Calculated properties

1. S at the Σ9 (221)[1-10] symmetric tilt grain boundary in bcc Mo, substituting for Mo, 1.12 solute atoms per nm²: r2SCAN meta-GGA nearest-neighbor S-Mo distance (shortest) 2.36 Å, Bader charge of the S solute -1.21 e, grain boundary expansion relative to the clean boundary, measured along the boundary normal -0.06 Å